At the PBEsol on HSE06 geometries level, an interstitial H atom (H$_{i}$) in zinc-blende SiGe (an ordered alloy, charge 0, spin 1/2, about C3v symmetry, nucleus: Si with 4 Ge at 2.40 to 2.41 Å and 1 H at 2.54 Å, 5.92 Å from the atom with the most spin, mean of 3 alike) (remark: this charge is never the stable one; probably depends on the cell's size; sensitive to the k-mesh) shows a ∫(ρ↑ − ρ↓) dV over the atom's Voronoi cell of 0.013 electrons. According to HSE06, a complex of F on the C site and an interstitial F atom (F$_{C}$–F$_{i}$) in 4H-carborundum (P6$_{3}$mc) (4H polytype, charge +1, spin 1/2, on the quasi-cubic site of C, about C1 symmetry, nucleus: Si with 1 F at 1.82 Å and 3 C at 1.83 to 1.86 Å, with the most spin) (remark: probably depends on the cell's size) has a ∫(ρ↑ − ρ↓) dV over the atom's Voronoi cell of 0.127 electrons, a l = 0 projected spin population in the atom's PAW sphere of 0.005 electrons, a p-projected spin magnetization within the atom's PAW sphere of 0.053 electrons and a N$_{d}$↑ − N$_{d}$↓ in the atom's PAW sphere of 0.003 electrons. At the r²SCAN on HSE06 geometries level, a complex of a vacancy on the O sublattice and an interstitial H atom (V$_{O}$–H$_{i}$) in baddeleyite (zirconium oxide) (charge -2, spin 1/2, on the O site with 4 Zr at a mean 2.21 Å, about C1 symmetry, nucleus: Zr with 6 O at 2.11 to 2.29 Å, with the most spin) shows a ∫(ρ↑ − ρ↓) dV over the atom's Voronoi cell of 0.250 electrons. At the DD-PBE0 on HSE06 geometries level, Li on Hf's site in monoclinic HfO2 (P21/c) (charge -2, spin 1/2, about C1 symmetry, nucleus: Hf with 7 O at 2.04 to 2.26 Å, 4.76 Å from the atom with the most spin) (remark: this charge is never the stable one) shows a ∫(ρ↑ − ρ↓) dV over the atom's Voronoi cell of 0.001 electrons.